Simulation summary

When the reaction O-Hf(OMe)3* + H2S → O-Hf(OMe)2(SH)* + MeOH (co-reactant's ligand exchange; following O-H* + Hf(OMe)4 → O-Hf(OMe)3* + MeOH; the grafted Hf is bonded to one O and one OH of the surface) on alpha-cristobalite SiO2 (101) surface, single silanol coverage 4.9 /nm² (slab model with a 1.63 nm² lateral cell) is calculated with r2SCAN+rVV10, the d(H–O) at the TS (bond formed) is 1.36 Å, the d(Hf–S) at the TS (bond formed) is 2.81 Å, the TS bond length of the S–H bond that is cleaved is 1.54 Å, the TS bond length of the Hf–O bond that is cleaved is 2.18 Å and the lower bound on the imaginary mode frequency at the first-order saddle point is 519 1/cm.